Task: estimate the rSCAN result for a free-standing 2D crystal of Bi₃SbTe₆.
Answer: VBM depth below vacuum 5.5 eV

Task: estimate the vdW-DF-cx result for Si4Ge3C (space group P-43m).
Answer: density of electronic states g(E) within roughly 0.4 eV on either side of the Fermi level 0.099 states/eV per atom